formula  symmetry  system  method  remark  result
MoRu5  P-6m2  substitutional tungsten impurity at the molybdenum site, doped with 25% tungsten  r2SCAN  -  average nearest-neighbor distance at the 12-coordinate dopant site 2.730 Å; relative change in volume per atom 0.109 %
Au5Sn  R32  substitutional manganese impurity at the gold site (next to 9 Au and 3 Sn), substitution level 1/20  r2SCAN  -  average nearest-neighbor distance at the 12-coordinate dopant site 2.922 Å; relative change in volume per atom -0.256 %
Ba3LaTi4O12  P4/mmm  substitutional hafnium impurity at the barium site (site 2 of 3), substitution level 1/6  r2SCAN  doubtful: the result may have an error that comes from the set-up or the analysis  average nearest-neighbor distance at the 12-coordinate dopant site 2.645 Å
hexagonal Ni3In  -  substitutional arsenic impurity at the nickel site, substitution level 1/18  r2SCAN  doubtful: the result may have an error that comes from the set-up or the analysis  average nearest-neighbor distance at the 12-coordinate dopant site 2.673 Å